crystal & symmetry & case & functional & remark & substitutional energy [eV] \\
\hline
orthorhombic Li2Tl & Cmcm & lead atom occupying a thallium lattice site, 1 in every 12 substituted & HSE06 & doubtful: it includes the strain energy of another functional's geometry & -0.4 \\
hexagonal Ni3Si2Zn & P6/mmm & palladium atom occupying a nickel lattice site, 1 in every 18 substituted & HSE06 & doubtful: it includes the strain energy of another functional's geometry & -0.1 \\